Simulation summary

Task: estimate the HSE06-D3(BJ)//r2SCAN+rVV10 result for the reaction O-H* + RuCpEt(CO)2 → O-RuEt(CO)2* + CpH (RuCpEt(CO)2 = dicarbonyl(cyclopentadienyl)(ethyl)ruthenium) on amorphous Ta2O5 surface with an OH density of 4.7 nm⁻² (1.27 nm² supercell) (remark: not checked against measurements; one patch of a glass that a learned potential made; the slab has a lower form).
Answer: reaction energy from the separated reactants to the adsorbed products -0.28 eV, ΔE_rxn (separated reactants → separated products) 0.75 eV and gaseous product desorption energy 1.03 eV

Q: What does optB88-vdW//rev-vdW-DF2 give for CCN adsorbed on the Ir(111) surface (remark: the same calculation in rev-vdW-DF2 missed its lab check)?
A: The formation energy referenced to gas-phase CH4, NH3 and H2 is 3.55 eV.

Task: estimate the HSE06 hybrid DFT result for YPd5Al2 (space group I4/mmm) (r2SCAN structure).
Answer: ρ₀λ product along a (constant mean free path approximation) 17.1 ×10⁻¹⁶ Ω m², product of bulk resistivity and electron mean free path for current along c, with constant mean free path 38.0 ×10⁻¹⁶ Ω m² and resistivity scaling figure of merit ρλ (constant-λ approximation, from orientation-averaged σ) 20.9 ×10⁻¹⁶ Ω m²

Q: What does r2SCAN ΔSCF on r2SCAN+rVV10 geometries give for a Hf atom (bonded to 4 Cl, and to 3 O of the surface) of intact adsorbed HfCl4 on clean (0001)-oriented α-Al2O3 surface (adsorbed at an areal density of 0.73/nm²) (remark: not checked against measurements; at best metastable, as a reacted form is lower; less sure for a transition metal in a compound)?
A: The Hf 4f7/2 CLS relative to Hf coordinated to 4 Cl in an isolated HfCl4 molecule is -1.42 eV, the initial-state contribution to the hafnium 4f7/2 chemical shift from hafnium with 4 bonded chlorine neighbours in HfCl4 vapour is -0.31 eV and the core-hole screening part of the Hf 4f7/2 CLS relative to Hf coordinated to 4 Cl in an isolated HfCl4 molecule is -1.11 eV.

Task: estimate the r2SCAN meta-GGA result for the V_Si–F_O pair in quartz (SiO2) (space group P3_221) (charge state -1, C1 symmetry).
Answer: fluorine–silicon bond distance in the defect center 1.571 Å, bond length r(O–O) in the defect center 1.479 Å and total spin moment m_spin 0 μ_B

Task: estimate the optB88-vdW//rev-vdW-DF2 result for a (211) slab of VAl3 (space group I4/mmm) (outer planes as cut: V/Al/Al/Al at depths of 0.0/0.4/0.8/1.2 Å, axes: 3.8 × 3.8 × 8.3 Å) (remark: not checked against measurements).
Answer: electron work function 4.1 eV

Q: What does PBEsol ΔSCF on r2SCAN+rVV10 geometries give for a surface Ni atom (bonded to 6 Al and 4 Ni, and to Si and I of the adsorbate; 0.1 Å above the adsorbate-free surface's top heavy atom) beside reacted SiI4 (split into Si (on Al and Ni) and 4 × I (on Al and Ni)) on bare NiAl(110) (coverage 1.08 per nm²) (remark: its lab check passed, but had no case like this; other products may be lower)?
A: The binding energy of the Ni 2p3/2 photoemission line (zero at the Fermi level, calibrated using one measured line) is 852.83 eV and the Ni 2p3/2 core-level shift with respect to the substrate line is -0.04 eV.

Q: What does ωB97X-D3(BJ) give for gaseous C2H5 (name: ethyl radical)?
A: The ZPE correction is 1.623 eV, the harmonic wavenumber of the lowest-frequency vibration is 110 cm⁻¹ and the highest harmonic vibrational frequency is 3273 cm⁻¹.

Task: estimate the LAK on r2SCAN geometries result for an O atom (neighbours Ga at 1.82 Å (which has 3 O), Zn at 1.95 Å (4 O), In at 2.07 Å (4 O); 2.79 Å from the defect) at an O vacancy (charge +1; the missing O was bonded to 2 In and 1 Ga; nearest metals Ga at 1.7 Å, In at 2.3 Å, In at 2.3 Å, Ga at 3.3 Å and Zn at 3.3 Å) in low-density non-crystalline InGaZnO4 (mass density 4.75 g/cm³) (remark: a learned potential made the glass; this form is never the stable one in HSE06).
Answer: l = 0 component of the spin population in the atom's PAW augmentation sphere 0.008 electrons and p-orbital spin population in the atom's PAW sphere 0.044 electrons

Q: What does r2SCAN with HSE06 band edges give for Gd on C's site in 4H-SiC (space group P63mc) (on the 2a site with 4 Si neighbours at a mean 1.89 Å, with the pure elements as reservoirs) (remark: not converged with the cell's size; the guest's 4f shell is frozen; not checked against measurements)?
A: The ΔH_f (E_F = E_VBM + E_g/2) is 9.55 eV and the thermodynamically stable charge state at E_F = E_VBM + E_g/2 is 2 e.

Task: estimate the ωB97M-V/C-PCM//B3LYP-D4 result for the aqueous cleavage of the Si-Si bond of Si(OH)-Si at a corner of a ten-atom cage cut from silicon and capped with H, as on a (111) face (a cluster model of silicon) by HF (associative pathway, 3 additional explicit waters, etchant concentration 1 mol/L) (remark: this method missed its lab check; no saddle was found, so a constrained structure stands in for it).
Answer: Gibbs free energy of TS2 (Si–Si bond cleavage) relative to the separated reactants at 25 °C 98.1 kJ mol⁻¹

Q: What does r2SCAN+rVV10 give for tetrakis(dimethylamido)molybdenum adsorbed on pristine Co(0001) (0.84 nm² supercell) (remark: crowded by its periodic images)?
A: The shortest distance from the molecule's Mo to the surface's Co is 2.64 Å, the shortest distance from the molecule's N to the surface's Co is 2.00 Å, the maximum Mo-N bond elongation upon adsorption is 15 % and the net charge of the adsorbed molecule by Bader charge analysis is -0.13 e.

Task: estimate the DFT (PBEsol) result for the N-decorated (11-21)[1-100] symmetric tilt grain boundary in hcp Ru (GB solute coverage = 1.19 atoms nm⁻²) (remark: the same calculation in r2SCAN missed its lab check).
Answer: impurity segregation energy at its preferred segregation site, relative to its preferred site in bulk ruthenium (negative if bound) -0.53 eV

Q: What does optB88-vdW//rev-vdW-DF2 give for the decomposition of surface-bound CH2NCH to surface-bound CH2NC and hydrogen adatom on Cu(111) (remark: not checked against measurements)?
A: The reaction energy for separately adsorbed reactants and products is 0.10 eV.

Q: What does r2SCAN+rVV10 give for the etch step *PtF5 + *F → PtF6(g) (the Pt is an adatom, and takes F from the terrace) on Pt(111) with 0.9 F per nm² on its terrace (1.07 nm² cell) (remark: not checked against measurements; its electronic state is in doubt; other bonds change too)?
A: The ΔE_rxn (to adsorbed products) is 0.10 eV.

Q: What does transition-state theory on r2SCAN+rVV10 (no better than guessing on published processes) give for the initial uptake of MoCl5 with no inhibitor on bare Ta(110) versus amorphous SiO2 with 4.1 OH per nm² (precursor at 10 Pa) (remark: this method missed its lab check on sticking probabilities; first steps on ideal surfaces, not a film's selectivity; one patch of a glass that a learned potential made; the slab has a lower form; this approach missed its lab check on selectivity; uptake on SiO2 may be too low; uptake on Ta(110) may be too high)?
A: The log10 of the ratio of the uptake rate on Ta(110) to that on SiO2 at 250 °C is 1.0, the log10 of the ratio of the uptake rate on Ta(110) to that on SiO2 at 400 °C is 1.8 and the log10 of the ratio of the uptake rate on Ta(110) to that on SiO2 at 550 °C is 2.2.

Task: estimate the harmonic transition-state theory on RPBE//rev-vdW-DF2 result for the reaction CH2C* → CH2* + C* on Si/Ti-terminated C54-TiSi2(131) (axes a < b < c).
Answer: log₁₀ of the forward rate constant k_f (s⁻¹) at 200 °C -4.9, log₁₀ of the forward rate constant k_f (s⁻¹) at 300 °C -1.7 and log₁₀ of the forward rate constant k_f (s⁻¹) at 400 °C 0.5

Q: What does RPBE//rev-vdW-DF2 give for a layer of H adatoms on the Mo/N-terminated β-Mo2N(001) surface (surface cell area 1.08 nm²) (remark: not checked against measurements)?
A: The average formation energy per adsorbed species at 0.9 per square nanometre, relative to H2 in the gas phase is -0.29 eV, the average formation energy per adsorbed species at 3.7 per square nanometre, relative to H2 in the gas phase is -0.26 eV, the average formation energy per adsorbed species at 5.6 per square nanometre, relative to H2 in the gas phase is -0.23 eV, the average formation energy per adsorbed species at 7.4 per square nanometre, relative to H2 in the gas phase is -0.23 eV, the average formation energy per adsorbed species at 11.1 per square nanometre, relative to H2 in the gas phase is -0.19 eV and the average formation energy per adsorbed species at 13.0 per square nanometre, relative to H2 in the gas phase is -0.14 eV.

Task: estimate the DFT (PBEsol) result for CaAuIn (space group Pnma) (r2SCAN-relaxed structure, b < a < c).
Answer: ballistic conductance per unit area across the (111) plane 0.390 ×10¹⁵ S/m²

Task: estimate the DFT (PBEsol) result for zinc blende GaN with Ca on 4.17% of the cation sites and Ti on 4.17% of the cation sites (stress-free, one quasi-random Ga44Ca2Ti2N48 cell) (remark: not checked against measurements).
Answer: cell parameter a 4.531 Å

Task: estimate the DD-PBE0 on HSE06 geometries result for the S_Si–C_Si pair in diamond cubic Si (charge +1, spin 1/2, about C3v symmetry, nucleus: Si with 4 Si at 2.36 Å, 7.19 Å from the atom with the most spin, mean of 3 alike) (remark: sensitive to the k-mesh).
Answer: Voronoi atomic spin population ρ 0.007 electrons

Task: estimate the LAK + Boltzmann transport with a constant mean free path result for orthorhombic TiNiSi (space group Pnma) (r2SCAN-relaxed structure, b < a < c) (remark: the same calculation in r2SCAN missed its lab check).
Answer: ordinary low-field Hall coefficient R_H for B ∥ a at 295 K (negative for electrons) -143 ×10⁻¹⁰ m³/C, weak-field ordinary Hall coefficient at 295 K with the magnetic field along the b axis 51.1 ×10⁻¹⁰ m³/C, low-field ordinary R_H (295 K, H ∥ c) 38.3 ×10⁻¹⁰ m³/C and directional mean of the ordinary Hall coefficient for ω_cτ ≪ 1 at 295 K (R_H < 0 for electrons) -17.9 ×10⁻¹⁰ m³/C

Task: estimate the RPBE//r2SCAN+rVV10 result for the reaction La(HCOO)2* + F* → La vacancy + LaF(HCOO)2(g) at a top La atom (originally bonded to 9 F) on LaF3(0001) slab (1.33 nm² surface cell) (remark: not checked against measurements).
Answer: etch product desorption energy 2.55 eV

Q: What does harmonic transition-state theory on r2SCAN+rVV10//rev-vdW-DF2 give for H2O(ads) → OH(ads) + H(ads) on Mo(110) at an O precoverage of 8.0 nm⁻² (surface cell area 1.12 nm²) (remark: the same calculation in rev-vdW-DF2 missed its lab check on clean surfaces' barriers; the barrier may be too high, as the path starts above the reactants' lowest state; any barrier to entering the layer is left out)?
A: The log10 of the reactive uptake coefficient at 300 °C, excluding site blocking by the layer is -1.1.

Task: estimate the RPBE on rescaled r2SCAN geometries result for a free-standing 0.59 nm thick (101) film of MoSi2 (space group I4/mmm) (6 atomic layers, both faces Si-terminated and cut 0.99 Å above the next Mo layer, with 7.4 Cl atoms/nm² adsorbed in an ordered layer on the top face, 300 K, current along [1-1-1]) (remark: not checked against measurements; the adsorbed atoms are so close that they probably repel and overlap).
Answer: ballistic conductance per unit width for a Fermi level shift of -0.2 eV 2.27 G₀/nm, ballistic conductance per unit width for a Fermi level shift of -0.1 eV 2.55 G₀/nm, ballistic conductance per unit width for a Fermi level shift of +0.1 eV 2.63 G₀/nm and ballistic conductance per unit width for a Fermi level shift of +0.2 eV 2.28 G₀/nm

Task: estimate the r2SCAN+rVV10 result for a freestanding (001)-oriented HfO2 thin film 12 cation layers thick, cut from the ferroelectric orthorhombic Pca2_1 phase (polarization along the c axis, (1×2) surface cell, 1 O²⁻ added to the positive side and 1 removed from the negative side per 52 Å²) (remark: not checked against measurements).
Answer: E_surf (mean of both faces) 2.4 J/m2, energy measured from that of the bulk P21/c monoclinic structure 365.4 meV per cation, E(parent bulk) − E(monoclinic P21/c bulk) 44.8 meV per cation and E_vac(P+ face) − E_vac(P− face) 0.02 eV

Q: What does transition-state theory on r2SCAN+rVV10 give for the reaction C=C + HF → C(F)-CH of one molecule with one C=C bond in hydrogenated amorphous carbon with 36 atomic percent hydrogen (simulated as C96H54) (at one 1.34 Å bond picked as typical, with the attacked C bonded to 3 C, and the double bond's other C to 1 H and 2 C at angles of 118° and 118° to the bond) (remark: not checked against measurements; the glass is a bond-switching model; may be several orders of magnitude too high; no tunnelling or back reaction)?
A: The log10 of the reaction rate constant k in s⁻¹ at 25 °C, starting from the molecular precursor state beside the bond is 0.8 and the log₁₀ k_eff (effective rate per bond in s⁻¹, equilibrium with 1 bar gas, 25 °C) is -23.9.

Task: estimate the r2SCAN meta-GGA result for an O atom (bonded to 3 In; 2.43 Å from the defect) at interstitial H (charge +1; as a hydroxyl; nearest metals In at 2.6 Å, In at 2.7 Å, In at 2.7 Å, Ga at 2.9 Å and In at 3.0 Å) in a-InGaZnO (In:Ga:Zn = 10:1:1) (remark: not checked against measurements; a learned potential made the glass; without the cell's charged background, about 0.2 eV higher per unit of positive charge; with the core hole its sign may differ).
Answer: O 1s BE shift (initial state only) vs. mean O BE of the defect-free film -0.26 eV and defect-induced initial-state shift in the O 1s binding energy of the same atom 0.18 eV

Q: What does scalar-relativistic PBE0 give for an isolated pair of neutral Te and Xe atoms (lowest electronic state found, relative to the separate atoms) (remark: not checked against measurements)?
A: The two-body interaction energy at 0.8 Å separation is 802.2 eV, the two-body interaction energy at 0.9 Å separation is 515.6 eV, the two-body interaction energy at 1 Å separation is 334.8 eV, the two-body interaction energy at 1.1 Å separation is 223.2 eV, the two-body interaction energy at 1.2 Å separation is 152.9 eV and the two-body interaction energy at 1.3 Å separation is 106.7 eV.

Task: estimate the r2SCAN+rVV10 result for a surface Ti atom (bonded to 5 N, and to 2 C of the adsorbate; 0.4 Å above the adsorbate-free surface's top heavy atom) beside intact adsorbed 3-hexyne on clean (100) surface of TiN (adsorbed at an areal density of 0.86/nm²) (remark: a bond of the surface opens).
Answer: distance from Ti to its nearest bonded N neighbour 2.16 Å, Ti-N bond length (max) 2.56 Å and distance from surface Ti to the bonded C atom of the adsorbate 2.05 Å

Task: estimate the DD-PBE0 result for molecular O2 at an interstitial site in a-In-Zn-O (In:Zn atomic ratio 1:3) (remark: a learned potential made the glass; not checked against measurements, and a related check on crystals missed).
Answer: standard deviation over sites beside voids of the effective correlation energy U 0.39 eV

Task: estimate the HSE06 (partly with r2SCAN force constants) + T-matrix and Boltzmann transport result for an As_i center in BN (space group F-43m) (q = -1, no scattering by free electrons or holes) (remark: the same calculation in r2SCAN missed its lab check on dopants that give free carriers; the defect's scattering is probably a little low; from a small supercell, whose images affect the defect strongly).
Answer: phonon thermal conductivity at 300 K and a defect density of 1 × 10¹⁷ cm⁻³ 898 W m-1 K-1, κ_L at 300 K with 1 × 10¹⁸ defects/cm³ 843 W m-1 K-1, k_L (300 K, defect conc. 1e19 cm⁻³) 616 W m-1 K-1 and lattice thermal conductivity κ_L (300 K, 1e20 defects/cm³) 268 W m-1 K-1